Relaxed structures from a DFT study of Cl on C's site next to a vacancy of Si in SiC (P63mc)

They can include metastable forms and reference structures, such as a clean host or a free molecule. Learned potentials proposed many of the starting structures, and made any amorphous part.

A periodic cell (C199ClSi199, charge +1, net moment 2 μB), relaxed in HSE06:
399
Lattice="15.3638 0 0 -7.6819 13.3055 0 0 0 20.1123" pbc="T T T"
Si 6.146 -0.001 0.003
Si 4.614 2.657 0.002
Si 7.682 2.66 -0.001
Si 10.754 2.662 -0.001
Si 6.149 5.321 -0.001
Si 9.219 5.323 -0.001
Si -4.608 7.983 0.003
Si -1.538 7.987 -0.001
Si 1.535 7.985 -0.002
Si 7.688 7.982 0.002
Si -6.125 10.637 0.006
Si -3.072 10.644 0.003
Si -0.004 10.644 -0.001
Si -4.593 13.292 0.006
C 3.204 0.079 1.837
C 9.216 10.491 1.837
C 9.219 0.003 1.883
C 12.287 0.003 1.882
C 1.547 2.682 1.88
C 4.614 2.675 1.887
C 7.684 2.661 1.885
C 10.76 2.658 1.887
C 13.823 2.663 1.882
C 0.001 5.327 1.886
C 3.081 5.329 1.883
C 6.148 5.321 1.884
C 9.219 5.321 1.885
C 12.289 5.321 1.883
C -4.599 7.973 1.887
C -1.536 7.984 1.885
C 1.537 7.983 1.885
C 4.607 7.973 1.883
C 7.672 7.973 1.887
C -3.072 10.644 1.885
C 0 10.644 1.885
C 3.069 10.641 1.886
C 6.133 10.624 1.88
Cl -7.503 13.202 1.918
C -1.522 13.302 1.887
Si 3.085 1.766 2.533
Si 6.145 1.77 2.515
Si 9.214 1.776 2.518
Si 12.281 1.78 2.535
Si 4.617 4.439 2.519
Si 7.683 4.435 2.516
Si 10.751 4.438 2.518
Si -1.547 4.469 2.522
Si 1.552 4.473 2.52
Si -3.072 7.099 2.517
Si -0.003 7.106 2.517
Si 3.071 7.098 2.518
Si 6.146 7.088 2.519
Si 9.222 7.099 2.515
Si 4.585 9.725 2.52
Si -4.611 9.767 2.52
Si -1.542 9.761 2.516
Si 1.527 9.755 2.517
Si 7.695 9.751 2.533
Si -3.082 12.415 2.52
Si -0.002 12.417 2.517
Si 3.039 12.411 2.522
Si 0.012 2.039 2.615
Si 5.922 12.276 2.615
C -0.006 1.793 4.425
C 3.075 1.781 4.414
C 6.145 1.775 4.407
C 9.217 1.774 4.408
C 12.289 1.775 4.417
C -1.539 4.439 4.409
C 1.537 4.44 4.409
C 4.61 4.438 4.409
C 7.682 4.435 4.407
C 10.754 4.436 4.408
C -3.073 7.097 4.407
C -0.001 7.098 4.407
C 3.071 7.097 4.407
C 6.144 7.095 4.409
C 9.218 7.097 4.407
C -4.607 9.754 4.407
C -1.537 9.758 4.407
C 1.535 9.758 4.407
C 4.606 9.755 4.409
C 7.677 9.752 4.414
C -3.069 12.419 4.407
C 0 12.419 4.407
C 3.068 12.419 4.409
C 6.126 12.414 4.425
C -6.146 12.419 4.544
Si 6.141 -0.001 5.029
Si 9.208 0.002 5.034
Si 4.613 2.663 5.033
Si 7.678 2.662 5.03
Si 10.744 2.667 5.036
Si 0 5.329 5.035
Si 3.078 5.326 5.034
Si 6.146 5.322 5.032
Si 9.215 5.325 5.03
Si 12.285 5.33 5.034
Si -4.611 7.988 5.029
Si -1.539 7.987 5.03
Si 1.535 7.984 5.032
Si 4.609 7.977 5.034
Si 7.682 7.98 5.033
Si -3.077 10.647 5.028
Si -0.005 10.645 5.03
Si 3.067 10.641 5.035
Si -6.141 10.653 5.013
Si -7.667 13.297 5.032
Si -4.614 13.298 5.013
Si 12.269 0.009 5.055
Si 1.56 2.672 5.051
Si 13.809 2.676 5.055
Si 6.148 10.619 5.051
C 3.081 0.006 6.919
C 6.146 0.001 6.915
C 9.217 0.001 6.916
C 12.285 0.002 6.925
C 15.35 0.008 6.919
C 1.536 2.664 6.923
C 4.611 2.663 6.917
C 7.681 2.662 6.915
C 10.753 2.662 6.918
C 13.823 2.665 6.925
C -3.074 5.323 6.916
C -0.001 5.324 6.916
C 3.072 5.323 6.917
C 6.145 5.322 6.916
C 9.218 5.323 6.915
C -4.61 7.982 6.915
C -1.537 7.984 6.914
C 1.535 7.984 6.915
C 4.608 7.983 6.917
C 7.681 7.981 6.917
C -3.074 10.645 6.914
C -0.001 10.645 6.914
C 3.071 10.645 6.916
C 6.143 10.644 6.923
C 9.217 10.635 6.919
Si 1.541 0.883 7.542
Si 4.61 0.888 7.547
Si 7.679 0.888 7.545
Si 3.077 3.55 7.549
Si 6.146 3.549 7.546
Si 9.215 3.55 7.546
Si -1.539 6.213 7.545
Si 1.536 6.211 7.546
Si 4.61 6.209 7.546
Si 7.681 6.209 7.546
Si 10.752 6.212 7.545
Si -3.075 8.873 7.543
Si -0.002 8.872 7.544
Si 3.071 8.87 7.546
Si 6.147 8.866 7.549
Si 9.218 8.869 7.547
Si -4.612 11.533 7.538
Si -1.54 11.533 7.543
Si 1.532 11.532 7.545
Si 7.688 11.53 7.542
Si 10.747 0.89 7.551
Si 13.822 0.89 7.555
Si 0 3.552 7.551
Si 12.285 3.554 7.551
Si 4.605 11.53 7.551
C 1.535 0.887 9.434
C 4.611 0.889 9.438
C 7.682 0.888 9.435
C 10.753 0.888 9.439
C 13.824 0.889 9.441
C -0.001 3.549 9.438
C 3.073 3.549 9.437
C 6.146 3.549 9.436
C 9.217 3.549 9.436
C 12.289 3.55 9.439
C -1.537 6.21 9.435
C 1.536 6.21 9.435
C 4.609 6.209 9.436
C 7.681 6.209 9.436
C 10.754 6.209 9.435
C -3.074 8.87 9.434
C -0.001 8.871 9.435
C 3.072 8.871 9.435
C 6.145 8.87 9.437
C 9.218 8.868 9.438
C -4.61 11.532 9.433
C -1.537 11.532 9.434
C 1.535 11.532 9.435
C 4.608 11.532 9.438
C 7.681 11.533 9.434
Si 0 0 10.055
Si 3.074 0 10.052
Si 6.145 0 10.056
Si 9.216 0 10.057
Si 12.288 0.001 10.059
Si -1.538 2.663 10.059
Si 1.536 2.661 10.055
Si 4.611 2.661 10.057
Si 7.681 2.662 10.057
Si 10.752 2.663 10.058
Si -3.074 5.325 10.057
Si -0.001 5.325 10.056
Si 3.073 5.323 10.056
Si 6.146 5.322 10.057
Si 9.218 5.323 10.057
Si -4.609 7.983 10.056
Si -1.538 7.985 10.055
Si 1.535 7.984 10.056
Si 4.608 7.983 10.056
Si 7.683 7.982 10.057
Si -6.145 10.644 10.052
Si -3.074 10.645 10.053
Si -0.002 10.645 10.055
Si 3.07 10.644 10.056
Si 6.146 10.645 10.055
C 0 0 11.941
C 3.073 0 11.94
C 6.146 0 11.941
C 9.218 0 11.942
C 12.29 0 11.944
C -1.537 2.662 11.944
C 1.536 2.662 11.941
C 4.61 2.662 11.942
C 7.682 2.661 11.942
C 10.754 2.662 11.943
C -3.073 5.323 11.942
C 0 5.324 11.941
C 3.073 5.323 11.941
C 6.146 5.322 11.942
C 9.218 5.322 11.942
C -4.609 7.983 11.941
C -1.536 7.984 11.941
C 1.536 7.984 11.942
C 4.609 7.983 11.941
C 7.681 7.982 11.942
C -6.146 10.644 11.94
C -3.072 10.644 11.939
C 0 10.645 11.941
C 3.072 10.644 11.941
C 6.145 10.645 11.941
Si 0 1.774 12.566
Si 3.074 1.774 12.566
Si 6.146 1.774 12.569
Si 9.217 1.774 12.57
Si 12.29 1.775 12.568
Si -1.537 4.438 12.568
Si 1.537 4.437 12.566
Si 4.61 4.436 12.569
Si 7.682 4.435 12.57
Si 10.754 4.436 12.57
Si -3.072 7.097 12.569
Si 0 7.098 12.569
Si 3.072 7.097 12.569
Si 6.145 7.096 12.569
Si 9.219 7.096 12.569
Si -4.608 9.757 12.565
Si -1.537 9.758 12.568
Si 1.535 9.757 12.569
Si 4.608 9.756 12.566
Si 7.682 9.756 12.566
Si -6.145 12.418 12.565
Si -3.071 12.418 12.565
Si 0 12.418 12.569
Si 3.071 12.418 12.568
Si 6.146 12.418 12.566
C 0.001 1.774 14.462
C 3.074 1.775 14.458
C 6.146 1.774 14.461
C 9.219 1.774 14.463
C 12.291 1.774 14.461
C -1.536 4.438 14.46
C 1.537 4.438 14.459
C 4.609 4.436 14.461
C 7.682 4.435 14.462
C 10.755 4.435 14.463
C -3.071 7.096 14.461
C 0 7.097 14.461
C 3.072 7.097 14.462
C 6.145 7.096 14.461
C 9.219 7.096 14.461
C -4.606 9.756 14.457
C -1.535 9.757 14.46
C 1.536 9.757 14.461
C 4.607 9.756 14.459
C 7.682 9.756 14.458
C -6.145 12.418 14.46
C -3.07 12.417 14.457
C 0.001 12.418 14.461
C 3.071 12.417 14.46
C 6.146 12.418 14.462
Si 0.002 -0.001 15.071
Si 3.079 -0.001 15.07
Si 6.148 -0.001 15.078
Si 9.217 0 15.08
Si 12.287 -0.001 15.071
Si -1.537 2.666 15.071
Si 1.54 2.666 15.07
Si 4.611 2.663 15.078
Si 7.682 2.662 15.082
Si 10.753 2.662 15.08
Si -3.073 5.324 15.08
Si 0.001 5.325 15.078
Si 3.074 5.323 15.079
Si 6.146 5.322 15.081
Si 9.218 5.322 15.082
Si -4.607 7.982 15.078
Si -1.536 7.984 15.081
Si 1.536 7.984 15.081
Si 4.609 7.982 15.079
Si 7.682 7.981 15.078
Si -6.141 10.64 15.07
Si -3.071 10.643 15.078
Si 0 10.644 15.081
Si 3.071 10.643 15.078
Si 6.143 10.639 15.07
C 0.002 -0.001 16.979
C 9.218 -0.001 16.969
C -1.537 2.668 16.962
C 1.54 2.67 16.959
C 4.611 2.663 16.965
C 7.683 2.661 16.969
C 10.755 2.661 16.97
C -3.072 5.323 16.969
C 0.001 5.324 16.967
C 3.074 5.324 16.968
C 6.147 5.322 16.968
C 9.219 5.322 16.969
C -4.606 7.981 16.964
C -1.536 7.984 16.968
C 1.536 7.984 16.969
C 4.608 7.982 16.968
C 7.681 7.981 16.965
C -6.139 10.637 16.957
C -3.071 10.644 16.965
C 0 10.644 16.968
C 3.072 10.643 16.967
C 6.14 10.637 16.959
C -4.599 13.303 16.956
C -1.532 13.304 16.964
C 4.603 13.303 16.962
Si 1.566 0.901 17.553
Si 4.62 0.889 17.59
Si 7.682 0.887 17.596
Si 10.749 0.888 17.593
Si 13.807 0.899 17.554
Si 6.148 3.548 17.597
Si 9.217 3.549 17.597
Si 0.002 3.554 17.586
Si 3.08 3.552 17.592
Si 12.287 3.553 17.593
Si -1.537 6.212 17.595
Si 1.538 6.211 17.595
Si 4.612 6.208 17.595
Si 7.683 6.208 17.597
Si 10.754 6.21 17.596
Si -3.072 8.87 17.597
Si 0 8.871 17.597
Si 3.072 8.868 17.595
Si 6.146 8.862 17.592
Si 9.222 8.86 17.59
Si -4.604 11.529 17.591
Si -1.536 11.531 17.597
Si 1.534 11.53 17.595
Si 4.605 11.527 17.586
Si 7.684 11.499 17.553
C 1.556 0.9 19.462
C 4.616 0.89 19.475
C 7.684 0.887 19.488
C 10.758 0.886 19.49
C 13.813 0.895 19.473
C 3.075 3.548 19.489
C 6.147 3.548 19.489
C 9.221 3.547 19.491
C 12.294 3.546 19.49
C 0.002 3.552 19.485
C -1.536 6.21 19.489
C 1.538 6.21 19.489
C 4.612 6.208 19.488
C 7.683 6.209 19.489
C 10.756 6.208 19.488
C -3.073 8.871 19.489
C 0 8.87 19.49
C 3.073 8.869 19.489
C 6.147 8.869 19.489
C 9.219 8.864 19.475
C -4.608 11.531 19.481
C -1.537 11.532 19.489
C 1.536 11.531 19.489
C 4.607 11.528 19.485
C 7.681 11.508 19.462
Si -7.674 13.301 19.751
Si 9.214 -0.001 20.108
Si -1.531 2.678 20.097
Si 1.538 2.678 20.098
Si -3.074 5.327 20.108
Si 0 5.333 20.108
Si 3.076 5.325 20.108
Si 4.608 7.979 20.108
Si 3.064 10.639 20.108
Si 6.132 10.635 20.098
Si 4.597 13.293 20.097

A periodic cell (C199ClSi199, net moment 1 μB), relaxed in HSE06:
399
Lattice="15.3638 0 0 -7.6819 13.3055 0 0 0 20.1123" pbc="T T T"
Si 6.146 5.323 -0.001
Si 9.216 5.323 -0.002
Si 4.61 7.984 -0.001
Si 7.681 7.984 -0.001
Si 10.752 7.984 -0.002
Si -3.074 10.645 -0.002
Si 6.145 10.644 -0.002
C 3.073 -0.001 1.882
C 6.145 0 1.885
C 9.216 -0.001 1.881
C 1.536 2.66 1.882
C 4.609 2.661 1.885
C 7.679 2.661 1.884
C 10.75 2.661 1.878
C 13.824 2.66 1.878
C -0.001 5.323 1.882
C 3.073 5.323 1.886
C 6.144 5.322 1.886
C 9.215 5.323 1.885
C 12.288 5.323 1.88
C -1.538 7.985 1.883
C 1.536 7.984 1.885
C 4.608 7.983 1.886
C 7.68 7.983 1.886
C 10.752 7.984 1.884
C -3.074 10.644 1.885
C -0.001 10.644 1.885
C 3.072 10.642 1.883
C 6.144 10.643 1.884
C 9.217 10.642 1.883
C 4.607 13.302 1.878
C 7.681 13.303 1.88
Si -0.003 1.77 2.499
Si 3.074 1.771 2.504
Si 6.145 1.773 2.512
Si 9.215 1.772 2.508
Si 12.284 1.77 2.498
Si -1.541 4.435 2.498
Si 1.536 4.435 2.502
Si 4.609 4.435 2.512
Si 7.681 4.435 2.513
Si 10.751 4.434 2.508
Si -3.076 7.098 2.507
Si -0.002 7.099 2.504
Si 3.073 7.097 2.513
Si 6.145 7.096 2.514
Si 9.216 7.096 2.513
Si -4.611 9.757 2.513
Si -1.537 9.758 2.511
Si 1.536 9.758 2.512
Si 4.608 9.758 2.514
Si 7.68 9.757 2.514
Si -6.146 12.416 2.508
Si -3.073 12.418 2.511
Si -0.001 12.418 2.512
Si 3.07 12.416 2.509
Si 6.143 12.417 2.51
C -0.004 1.771 4.391
C 3.076 1.769 4.4
C 6.143 1.773 4.406
C 9.211 1.77 4.398
C 12.277 1.766 4.385
C -1.541 4.434 4.39
C 1.535 4.435 4.4
C 4.607 4.434 4.408
C 7.68 4.434 4.406
C 10.752 4.434 4.4
C -3.075 7.099 4.398
C -0.003 7.102 4.4
C 3.071 7.095 4.408
C 6.144 7.095 4.407
C 9.216 7.095 4.406
C -4.611 9.757 4.405
C -1.538 9.758 4.404
C 1.534 9.756 4.406
C 4.608 9.757 4.407
C 7.68 9.757 4.406
C -6.144 12.415 4.397
C -3.073 12.417 4.404
C -0.003 12.417 4.404
C 3.066 12.414 4.397
C 6.143 12.418 4.4
Si 13.806 2.647 4.984
Si 1.539 2.65 4.987
Si 4.61 2.659 5.024
Si 7.681 2.659 5.026
Si 10.745 2.656 5.015
Si -0.007 5.331 4.986
Si 3.074 5.323 5.023
Si 6.146 5.323 5.027
Si 9.217 5.321 5.028
Si 12.286 5.327 5.013
Si -1.543 7.987 5.021
Si 1.536 7.986 5.024
Si 4.61 7.985 5.028
Si 7.681 7.984 5.029
Si 10.752 7.983 5.025
Si -3.075 10.643 5.024
Si -0.001 10.645 5.026
Si 3.072 10.645 5.028
Si 6.144 10.646 5.031
Si 9.216 10.643 5.027
Si -4.61 13.297 5.022
Si -1.537 13.303 5.026
Si 1.535 13.303 5.026
Si 4.601 13.299 5.021
Si 7.683 13.298 5.02
C 13.805 2.642 6.875
C 1.538 2.653 6.902
C 4.603 2.658 6.914
C 7.678 2.659 6.912
C 10.745 2.653 6.891
C -3.073 5.328 6.896
C -0.006 5.328 6.903
C 3.069 5.319 6.919
C 6.143 5.32 6.915
C 9.218 5.319 6.914
C -1.537 7.984 6.911
C 1.532 7.979 6.914
C 4.607 7.982 6.915
C 7.68 7.982 6.914
C 10.754 7.982 6.912
C -3.073 10.644 6.911
C -0.002 10.643 6.913
C 3.07 10.642 6.912
C 6.144 10.648 6.915
C 9.217 10.642 6.912
C -7.672 13.303 6.892
C -4.608 13.304 6.911
C -1.538 13.304 6.913
C 1.532 13.303 6.91
C 4.595 13.303 6.889
Si -0.026 3.532 7.261
Si 1.53 0.865 7.53
Si 4.61 0.881 7.541
Si 7.684 0.884 7.543
Si 10.758 0.884 7.54
Si 3.075 3.547 7.533
Si 6.147 3.546 7.54
Si 9.22 3.542 7.545
Si 12.271 3.546 7.52
Si -1.554 6.216 7.53
Si 1.539 6.212 7.533
Si 4.613 6.212 7.544
Si 7.683 6.209 7.544
Si 10.753 6.208 7.545
Si -3.079 8.872 7.54
Si -0.003 8.875 7.541
Si 3.073 8.873 7.542
Si 6.146 8.875 7.546
Si 9.217 8.87 7.544
Si -4.612 11.525 7.54
Si -1.537 11.53 7.542
Si 1.537 11.532 7.543
Si 13.82 0.845 7.574
Si 4.607 11.54 7.554
Si 7.68 11.535 7.553
C 12.115 3.653 9.35
C 13.831 0.736 9.352
C 1.546 0.862 9.429
C 4.612 0.881 9.436
C 7.682 0.883 9.434
C 10.755 0.881 9.427
C 3.065 3.547 9.434
C 6.141 3.548 9.433
C 9.204 3.542 9.435
C -1.546 6.231 9.433
C 1.535 6.206 9.434
C 4.604 6.204 9.436
C 7.681 6.207 9.435
C 10.752 6.221 9.437
C -3.079 8.876 9.433
C -0.002 8.874 9.436
C 3.07 8.862 9.434
C 6.144 8.867 9.435
C 9.22 8.863 9.435
C -4.606 11.519 9.433
C -1.537 11.53 9.435
C 1.534 11.529 9.434
C 4.588 11.513 9.44
C 7.703 11.51 9.44
Cl -0.241 3.422 9.522
Si 12.332 0.023 10.038
Si 15.309 0.003 10.049
Si 9.229 0.001 10.055
Si 4.636 2.648 10.065
Si 10.758 2.642 10.065
Si 7.683 2.655 10.059
Si 3.08 5.325 10.075
Si 6.149 5.322 10.059
Si 9.22 5.315 10.057
Si 12.281 5.323 10.084
Si -1.55 8.02 10.066
Si 1.542 8.012 10.066
Si 4.612 7.986 10.059
Si 7.681 7.982 10.057
Si 10.749 7.986 10.063
Si -3.071 10.646 10.06
Si 3.073 10.645 10.059
Si 9.217 10.633 10.061
Si 0.003 10.654 10.059
Si 6.142 10.653 10.052
Si -4.592 13.274 10.062
Si -1.527 13.302 10.059
Si 1.746 2.509 10.165
Si -0.015 5.569 10.164
C 0.002 0.003 11.941
C 6.148 0 11.944
C 9.222 0.002 11.941
C 12.297 0.007 11.936
C 4.613 2.659 11.947
C 7.685 2.66 11.944
C 10.76 2.662 11.944
C 3.076 5.324 11.948
C 6.147 5.322 11.943
C 9.221 5.323 11.943
C -4.607 7.987 11.946
C -1.536 7.99 11.948
C 1.538 7.989 11.948
C 4.61 7.985 11.943
C 7.683 7.984 11.942
C -6.142 10.644 11.946
C -3.072 10.645 11.944
C 0.001 10.647 11.945
C 3.073 10.647 11.944
C 6.147 10.646 11.941
C -4.606 13.303 11.946
C 1.546 2.657 11.967
C -3.07 5.331 11.955
C 0.003 5.337 11.97
C -1.526 2.684 12.08
Si 12.34 1.8 12.549
Si -0.054 1.784 12.572
Si 3.092 1.76 12.601
Si 6.157 1.772 12.577
Si 9.233 1.776 12.571
Si -1.551 4.394 12.588
Si 1.546 4.441 12.586
Si 4.618 4.436 12.578
Si 7.688 4.434 12.572
Si 10.76 4.429 12.572
Si -3.076 7.096 12.581
Si 0 7.123 12.603
Si 3.078 7.104 12.578
Si 6.149 7.099 12.572
Si 9.219 7.096 12.572
Si -4.611 9.759 12.576
Si -1.535 9.766 12.579
Si 1.542 9.77 12.577
Si 4.613 9.765 12.57
Si 7.681 9.762 12.57
Si -6.158 12.422 12.571
Si -3.068 12.416 12.577
Si 0.009 12.423 12.573
Si 3.09 12.432 12.564
Si 6.143 12.431 12.565
C 0.023 1.763 14.48
C 3.08 1.773 14.477
C 6.148 1.775 14.466
C 9.217 1.775 14.463
C 12.276 1.766 14.472
C 1.535 4.436 14.468
C 4.61 4.436 14.466
C 7.683 4.436 14.463
C 10.759 4.437 14.466
C -1.535 4.468 14.489
C -3.073 7.105 14.47
C 0.003 7.106 14.478
C 3.073 7.098 14.466
C 6.146 7.097 14.463
C 9.219 7.097 14.464
C -4.608 9.759 14.467
C -1.535 9.761 14.467
C 1.538 9.76 14.467
C 4.611 9.759 14.463
C 7.683 9.758 14.463
C -6.142 12.417 14.464
C -3.07 12.419 14.466
C 0.002 12.42 14.464
C 3.074 12.419 14.461
C 6.147 12.422 14.464
Si -1.537 2.663 15.05
Si 0.003 0.002 15.087
Si 6.149 0 15.086
Si 9.224 0.002 15.081
Si 12.29 0.008 15.082
Si 1.533 2.654 15.093
Si 4.615 2.662 15.091
Si 7.687 2.662 15.084
Si 10.761 2.656 15.084
Si -3.07 5.328 15.093
Si -0.006 5.327 15.097
Si 3.073 5.323 15.088
Si 6.149 5.324 15.085
Si 9.224 5.322 15.083
Si -4.61 7.986 15.087
Si -1.54 7.989 15.092
Si 1.541 7.991 15.092
Si 4.612 7.988 15.085
Si 7.684 7.986 15.083
Si -6.146 10.646 15.084
Si -3.073 10.646 15.088
Si 0.002 10.649 15.087
Si 3.076 10.651 15.082
Si 6.147 10.651 15.082
Si -4.61 13.3 15.089
C 3.074 0 16.973
C 6.147 0.001 16.971
C 9.219 0.001 16.969
C -1.535 2.663 16.96
C 1.541 2.664 16.977
C 4.611 2.663 16.974
C 7.682 2.663 16.97
C 10.752 2.664 16.973
C -3.077 5.327 16.979
C 0.005 5.327 16.98
C 3.074 5.324 16.972
C 6.146 5.323 16.971
C 9.217 5.324 16.971
C -4.61 7.985 16.973
C -1.536 7.986 16.975
C 1.539 7.986 16.975
C 4.61 7.984 16.971
C 7.682 7.984 16.97
C -6.146 10.645 16.971
C -3.072 10.646 16.973
C 0.001 10.646 16.972
C 3.074 10.646 16.97
C 6.146 10.644 16.97
C -7.681 13.302 16.975
C 4.61 13.303 16.973
Si 1.534 0.887 17.598
Si 4.61 0.887 17.599
Si 7.684 0.888 17.597
Si 10.757 0.889 17.595
Si 13.827 0.891 17.591
Si -0.004 3.547 17.594
Si 3.074 3.55 17.601
Si 6.148 3.549 17.599
Si 9.22 3.55 17.598
Si 12.294 3.547 17.592
Si -1.537 6.209 17.6
Si 1.539 6.211 17.603
Si 4.611 6.211 17.598
Si 7.683 6.211 17.598
Si 10.753 6.21 17.601
Si -3.074 8.871 17.6
Si 0.001 8.873 17.6
Si 3.075 8.874 17.599
Si 6.146 8.872 17.597
Si 9.217 8.872 17.598
Si -4.61 11.531 17.599
Si -1.536 11.533 17.599
Si 1.539 11.534 17.597
Si 4.611 11.533 17.597
Si 7.681 11.532 17.599
C 1.537 0.887 19.49
C 4.609 0.888 19.491
C 7.681 0.888 19.489
C 10.754 0.887 19.488
C 13.827 0.887 19.486
C 0 3.549 19.489
C 3.074 3.55 19.492
C 6.145 3.549 19.491
C 9.216 3.55 19.49
C 12.29 3.549 19.487
C -1.537 6.211 19.492
C 1.538 6.211 19.493
C 4.61 6.21 19.491
C 7.681 6.21 19.491
C 10.751 6.211 19.492
C -3.074 8.871 19.492
C 0 8.871 19.492
C 3.074 8.871 19.491
C 6.145 8.87 19.49
C 9.217 8.87 19.49
C -4.61 11.531 19.491
C -1.537 11.532 19.491
C 1.537 11.531 19.49
C 4.609 11.529 19.49
C 7.681 11.529 19.491
Si 3.072 0 20.108
Si 6.146 0.001 20.11
Si 9.218 0.001 20.108
Si 12.291 -0.001 20.105
Si 15.362 -0.001 20.105
Si 1.536 2.661 20.105
Si 4.61 2.662 20.11
Si 7.682 2.662 20.109
Si 10.753 2.662 20.105
Si 13.826 2.66 20.103
Si 0 5.322 20.105
Si 3.074 5.323 20.11
Si 12.288 5.322 20.105
Si -1.537 7.984 20.109
Si 1.538 7.985 20.11
Si 0.001 10.646 20.11
Si 3.073 10.645 20.11
Si 9.217 10.643 20.11
